Calculated properties

Q: What does r2SCAN+SOC give for ZrAu$_2$ (#139)?
A: The calculated band-gap energy is 0.00 eV.

Task: estimate the DFT-PBEsol result for LaFe$_2$C$_2$ (#139) (under biaxial strain of +1.5% in the (001) plane).
Answer: volume 12.2 Å³/atom

Task: estimate the HSE03 result for Ba$_2$SrAl$_2$As$_4$ (#12) (using the Ba$_2$CaAl$_2$As$_4$ cell parameters).
Answer: calculated band-gap energy 0.57 eV

Q: What does DFT (r2SCAN) give for SrRuSn$_3$ (#107)?
A: The ρ × λ parallel to the c axis is 16.63 10⁻¹⁶ Ω m².

Q: What does WC give for Zr2AlC MAX phase (P63/mmc)?
A: The electronic DOS in a window of about ±0.2 eV centered on the Fermi energy is 0.335 states/eV per atom.

Task: estimate the PBEsol+DMFT result for L12 titanium trialuminide (#221) (under biaxial strain of -0.5% in the (001) plane).
Answer: max. long-lived d moment (PM state) 0.161 μB, highest instantaneous on-site magnetic moment of the d electrons 1.654 μB and quasiparticle mass renormalisation 1.127

Q: What does hybrid DFT (HSE06) give for Nb$_6$Cr (#12)?
A: The frequency of the lowest Γ-point optical mode (negative values denote imaginary frequencies) is 87.35 cm⁻¹.

Task: estimate the DFT (r2SCAN) result for HfAuGa (#216) (under biaxial strain of +1% in the (001) plane).
Answer: calculated band-gap energy 0.62 eV

Task: estimate the hybrid DFT (HSE06) result for BeGaAlTe4 (I-4) (+0.8% biaxial strain in the (001) plane).
Answer: calculated minimum direct band gap 2.434 eV, strain-induced change in total energy 0.758 meV/atom and average in-plane stress (σ$_{xx}$ + σ$_{yy}$)/2 (tensile > 0) 0.518 GPa

Task: estimate the DFT (r2SCAN) result for IrAl (#156).
Answer: calculated band-gap energy 0.00 eV

Q: What does DFT (r2SCAN) give for Zr$_4$AlC$_2$As (#187)?
A: The electronic DOS in a window of about ±0.2 eV centered on the Fermi energy is 0.439 states/eV per atom.

Task: estimate the hybrid DFT (HSE06) result for Mg$_2$GeSe$_4$ (#121).
Answer: calculated minimum direct band gap 3.223 eV, G$_{VRH}$ 12.87 GPa, polycrystalline Young's modulus (Hill) 33.73 GPa, elastic modulus C$_{11}$ 44.82 GPa, elastic modulus C$_{12}$ 18.40 GPa and elastic modulus C$_{13}$ 26.23 GPa
Measurements on Mg2GeSe4 (orthorhombic, Pnma) find a band gap of 2.02 eV (single crystal).

Q: What does DFT (r2SCAN) give for Cd$_4$Hg$_2$STe$_5$ (#156) (under biaxial strain of -1% in the (0001) plane) (remark: without LO-TO splitting)?
A: The maximum zone-center phonon frequency (no LO-TO splitting) is 262 cm⁻¹.

Q: What does DFT (LDA) give for ordered Ga$_{0.4}$Al$_{0.6}$P (#160) (under 4 GPa pressure)?
A: The volume is 19.1 Å³/atom.

Task: estimate the DFT-PBEsol result for Co$_2$NiAl$_3$ (#12).
Answer: calculated band-gap energy 0.00 eV

Task: estimate the DFT-PBEsol result for Bi$_2$LuO$_4$F (#12).
Answer: static ε$_r$ 48.4

Task: estimate the MACE-MPA-0 (machine-learned potential) result for HfZn$_2$Sb (#119).
Answer: volume 18.2 Å³/atom

Q: What does DFT (LDA) give for CsAlTe$_2$ (#5)?
A: The calculated minimum direct band gap is 2.224 eV.

Task: estimate the r2SCAN+rVV10+SOC result for Ti$_2$CuGe (#123).
Answer: volume 14.5 Å³/atom

Task: estimate the DFT (r2SCAN) result for Sr$_5$CaAg$_4$Zn$_2$ (#12).
Answer: a-axis lattice constant 10.88 Å, unit-cell edge length b 7.683 Å, unit-cell parameter c 8.695 Å, ρ$_{calc}$ 5.011 g/cm^3, average nearest-neighbour interatomic distance 3.276 Å and lattice parameter β (conventional cell) 108.4 deg

Q: What does PET-OMat-S (machine-learned potential) give for Li$_2$GeSSe$_2$ (#36)?
A: The G$_{VRH}$ is 13.25 GPa, the polycrystalline Young's modulus (Hill) is 34.60 GPa, the polycrystalline Poisson's ratio ν (Hill average) is 0.305, the longitudinal acoustic velocity (polycrystalline average) is 3.788 km/s, the shear sound speed (polycrystalline) is 2.006 km/s and the elastic-constant Debye temperature T$_D$ is 233.9 K.

Q: What does PET-MAD-S 1.6 (machine-learned potential) give for ZnPbAsSb (Cc)?
A: The bulk elastic modulus is 48 GPa.

Q: What does SevenNet-l3i5 (machine-learned potential) give for Al6P2AsSb3 (P3m1) (on the lattice of Ga6P2AsSb3) (remark: without LO-TO splitting)?
A: The maximum zone-center phonon frequency (no LO-TO splitting) is 416 cm⁻¹.

Task: estimate the SCAN0 result for In3GaP3Sb (Pmm2).
Answer: calculated minimum direct band gap 1.460 eV

Task: estimate the rSCAN result for AlSiP (#156) (under biaxial strain of -3% in the (0001) plane).
Answer: strain-induced change in total energy 25.57 meV/atom and average in-plane stress (σ$_{xx}$ + σ$_{yy}$)/2 (tensile > 0) -6.881 GPa

Task: estimate the DFT-PBEsol result for InAl4AsSb4 (R3m) (+1.5% uniaxial strain along [11-20], other dimensions held).
Answer: strain-induced change in total energy 1.784 meV/atom and uniaxial normal stress (compression negative) 1.321 GPa

Q: What does DFT-PBEsol give for Ga$_3$AlAsSb$_3$ (#156) (remark: without LO-TO splitting)?
A: The maximum zone-center phonon frequency (no LO-TO splitting) is 324 cm⁻¹.

Task: estimate the DFT-PBEsol result for In$_2$GaN$_3$ (#164) (under 20 GPa pressure).
Answer: frequency of the lowest Γ-point optical mode (negative values denote imaginary frequencies) 128.0 cm⁻¹, Tr(κ$_L$)/3 at 300 K 14.96 W/(m·K), phonon thermal conductivity perpendicular to the c-axis at 300 K 13.90 W/(m·K), c-axis component of the lattice thermal conductivity tensor at 300 K 17.07 W/(m·K) and average lattice thermal conductivity of the isotopically pure crystal at 300 K 15.02 W/(m·K)

Task: estimate the DFT-PBEsol result for calcium zirconium oxide (#161).
Answer: G$_{VRH}$ 75.44 GPa, polycrystalline Young's modulus (Hill) 194.5 GPa, elastic modulus C$_{11}$ 285.6 GPa, elastic modulus C$_{12}$ 126.7 GPa and elastic modulus C$_{13}$ 97.90 GPa
In the lab, CaZrO3 (Pnma) shows a Young's modulus of 180 GPa (ceramic).

Q: What does SevenNet-l3i5 (machine-learned potential) give for Ni$_4$SnSiO$_8$ (#216)?
A: The frequency of the lowest Γ-point optical mode (negative values denote imaginary frequencies) is 121.2 cm⁻¹.

Q: What does DFT-PBEsol give for ordered Mg$_{0.75}$Zn$_{0.25}$O (#25)?
A: The frequency of the lowest Γ-point optical mode (negative values denote imaginary frequencies) is 90.80 cm⁻¹, the Tr(κ$_L$)/3 at 300 K is 25.03 W/(m·K) and the average lattice thermal conductivity of the isotopically pure crystal at 300 K is 25.86 W/(m·K).

Q: What does DFT (r2SCAN) give for V$_4$N$_3$ (#139) (using the Nb$_4$N$_3$ cell parameters)?
A: The electronic DOS in a window of about ±0.2 eV centered on the Fermi energy is 0.945 states/eV per atom.